Formula & Space group & System & Functional & Remark & Result \\
\hline
AuSe & - & (010) surface slab, approximately 8 Å thick & LDA & - & N(E) within ~0.2 eV of E$_{F}$ 0.280 states/eV per atom \\
CaCo2As2 & - & (101) film, about 7 Å thick (on the ordered crystal's own axes), with Si for the outermost As & PBEsol & - & N(E) within ~0.2 eV of E$_{F}$ 0.758 states/eV per atom \\
CoAl & C2/m & (001) surface, 3.9 Å film & r2SCAN & - & N(E) within ~0.2 eV of E$_{F}$ 0.755 states/eV per atom; degree of spin polarisation around E$_{F}$ -37.84 %; maximum local spin moment 1.418 μ_B \\
CaF2-type CoSi$_{2}$ (1 1 1) & - & 9.3 Å slab & PBE & - & N(E) within ~0.2 eV of E$_{F}$ 0.691 states/eV per atom \\
NbS$_{2}$ & R$\bar{3}$m & - & PBEsol & - & N(E) within ~0.2 eV of E$_{F}$ 0.561 states/eV per atom; average Fermi velocity 4.606 10⁵ m/s \\
Ru & - & (001) surface slab, roughly 10 Å in thickness, outermost Ru sites occupied by Cu & LDA & - & N(E) within ~0.2 eV of E$_{F}$ 1.355 states/eV per atom \\
ordered NiGe$_{0.5}$Si$_{0.5}$ (1 0 0) & Pmn2$_{1}$ & 6.8 Å slab & optB88-vdW & - & N(E) within ~0.2 eV of E$_{F}$ 0.446 states/eV per atom \\
PbHCl & P63/mmc & - & PBEsol & doubtful & N(E) within ~0.2 eV of E$_{F}$ 0.092 states/eV per atom \\
Al2Cu & C2/m & (100) surface, 13.4 Å film & PBEsol+D3 & - & N(E) within ~0.2 eV of E$_{F}$ 0.361 states/eV per atom \\
hexagonal close-packed Re (11$\bar{2}$0) & - & 9.6 Å slab & r2SCAN & - & N(E) within ~0.2 eV of E$_{F}$ 0.695 states/eV per atom \\
MoReS$_{2}$Te$_{2}$ & Cm & two-dimensional crystal, 1L nanosheet & optB86b-vdW & - & N(E) within ~0.2 eV of E$_{F}$ 0.512 states/eV per atom \\
TiGeSi (0 1 0) & Fdd2 & 10.8 Å slab & MS2 & - & N(E) within ~0.2 eV of E$_{F}$ 0.622 states/eV per atom \\